HSE06 predicts that the O–F complex (O_N–F_i) in GaN (charge +1, spin 1/2, about C1 symmetry, nucleus: Ga with 4 N at 1.94 Å, 1.94 Å from the atom with the most spin) (remark: this charge is never the stable one; the isotropic part lacks core polarization) has an isotropic hf interaction constant a of ⁶⁹Ga of -82.1 MHz and an anisotropic part (A∥ − a_iso)/2 of the ⁶⁹Ga hyperfine interaction of -1.96 MHz.